Simulation summary

| Formula | Space group | System | Theory | Remark | Result |
|---|---|---|---|---|---|
| Mg<sub>3</sub>Si<sub>2</sub> | P4<sub>3</sub>2<sub>1</sub>2 | (100) facet, 10.4 Å film | HSE12s | - | density of electronic states g(E) within roughly 0.2 eV on either side of the Fermi level 0.177 states/eV per atom |
| CrCsSe<sub>2</sub> | R-3m | substitutional chlorine on the selenium site (Cl<sub>Se</sub>), 1 in 14 | DFT-PBEsol | - | ΔE<sub>sub</sub> -0.2 eV |
| HfN<sub>6</sub>TiZr<sub>4</sub> | P3m1 | substitutional molybdenum on the zirconium site (Mo<sub>Zr</sub>) (site 1 of 4), 1 in 16 | optB88-vdW | - | density of electronic states g(E) within roughly 0.4 eV on either side of the Fermi level 0.356 states/eV per atom |
| Ir<sub>3</sub>NiZr<sub>2</sub> | R-3m | - | DFT-r2SCAN | - | density 14.13 g/cm^3; mean nearest-neighbour (NN) spacing 2.644 angstrom; lattice constant a 5.267 angstrom; unit cell dimension c 12.00 angstrom; average distance between Ni and its 6 nearest neighbours 2.513 angstrom; average distance between Ir and its 6 nearest neighbours 2.593 angstrom |
| MgO<sub>4</sub>Zn<sub>3</sub> | I4/mmm | (100) facet, 4.3 Å film | DFT-HSE06 | - | electron affinity (EA) 3.0 eV |
| CdHgTe2 | - | Cu substituting for Hg in a sheet, 1 in 8 | DFT-r2SCAN | - | lattice constant a 6.345 angstrom; z<sub>max</sub> − z<sub>min</sub> of the atomic positions 3.897 angstrom; avg. dopant–NN distance (2 neighbors) 2.558 angstrom; relative change in area per atom -2.486 % |
| NbMoAlC | P63mc | Ti substituting for Mo, 1 in 8 | MACE-MPA-0 (machine-learned potential) | - | ΔE<sub>sub</sub> -1.6 eV |
| S<sub>2</sub>Se<sub>3</sub>TeZr<sub>3</sub> | - | sheet | DFT-r2SCAN | - | ionization energy 5.5 eV |
| In<sub>2</sub>SrY<sub>3</sub> | Pmc2<sub>1</sub> | - | optPBE-vdW | doubtful: it includes the strain energy of another functional's geometry | heat of formation -0.3 eV per atom |
| Ca3MnN3 | Cmcm | - | r2SCAN-L | - | highest spin magnetic moment among all atomic sites 1.689 μ_B |
| Al<sub>3</sub>MnSi<sub>2</sub>Zr<sub>3</sub> | P-62m | - | DFT-PBEsol | - | V/N 16 A^3/atom |
| MgS2 | R-3m | - | PET-OMAD-S (machine-learned potential) | - | V/N 20 A^3/atom |
| Ti2Co | Fd-3m | Bi substituting for Ti (6-fold site), 1 in 16 | DFT-r2SCAN | - | density of electronic states g(E) within roughly 0.4 eV on either side of the Fermi level 0.979 states/eV per atom |
| Hf<sub>3</sub>MnSc<sub>3</sub>SeTe | P-6 | - | MACE-MPA-0 (machine-learned potential) | - | V/N 21 A^3/atom |
| high-pressure delta-O<sub>5</sub>V<sub>2</sub> | - | substitutional platinum on the vanadium site (Pt<sub>V</sub>), 25% Pt | optB88-vdW | doubtful: the moment doesn't fit the electron count, so bands are partly filled on this k-mesh | total magnetization of the cell 0.792 μ_B; highest spin magnetic moment among all atomic sites 0.228 μ_B |
| GeSe<sub>2</sub>Sn | P2<sub>1</sub>/m | sheet, 2 layers | r2SCAN+rVV10 | - | mean nearest-neighbour (NN) spacing 2.608 angstrom; z<sub>max</sub> − z<sub>min</sub> of the atomic positions 8.627 angstrom; average interlayer spacing 5.628 angstrom |
| Au<sub>3</sub>Ca<sub>2</sub>Sr | P4/mmm | (101) facet, 6.9 Å film | r2SCAN+SOC | - | surface energy per unit area 0.8 J/m² |
| KNaNbO<sub>5</sub>Sm | P4/nmm | neutral sodium-on-potassium antisite defect (Na<sub>K</sub>), 36-atom cell | DFT-PBEsol | - | mean outward displacement of first-shell atoms from the defect site -0.345 angstrom; largest host-atom relaxation distance 0.348 angstrom |
| Mg4RhPd2Au | R-3m | neutral Mg-on-Rh antisite, 32-atom cell | DFT-r2SCAN | - | density of electronic states g(E) within roughly 0.4 eV on either side of the Fermi level 0.366 states/eV per atom |
| CuNi<sub>5</sub> | P4/mmm | - | DFT-PBEsol | - | density of electronic states g(E) within roughly 0.2 eV on either side of the Fermi level 1.470 states/eV per atom; spin polarization around the Fermi energy -74.53 %; highest spin magnetic moment among all atomic sites 0.682 μ_B |
| Ga<sub>2</sub>Pt<sub>2</sub>Zn | P-3m1 | substitutional silver on the zinc site (Ag<sub>Zn</sub>), 1 in 6 | r2SCAN+SOC | - | density of electronic states g(E) within roughly 0.4 eV on either side of the Fermi level 0.316 states/eV per atom |
| α-CTa<sub>2</sub> | P-3m1 | (11-20) facet, 7.7 Å film | PET-MAD-S 1.6 (machine-learned potential) | - | surface energy per unit area 3.8 J/m² |
| Ru4FeAl5 | P4/mmm | neutral Al-on-Ru antisite (8-fold site), 40-atom cell | DFT-r2SCAN | - | spin polarization around the Fermi energy -14.23 %; highest spin magnetic moment among all atomic sites 2.928 μ_B |
| Sr2CoWO6 | I4/m | (100) surface, 5.5 Å film | DFT-HSE06 | not the ground state | highest spin magnetic moment among all atomic sites 2.478 μ_B |